First-principles data

crystal; space group; case; theory; remark; result
AgCrSeTe; R3m; (11-20) surface, 5.6 Å film; PBEsol; doubtful: it includes the strain energy of another functional's geometry; E_surf 0.58 J/m^2
Ag3Au; -; film with its surfaces parallel to the (111) planes, approximately 9 Å thick; PBEsol; doubtful; density of states within about 0.2 eV of the Fermi energy 0.198 states/eV per atom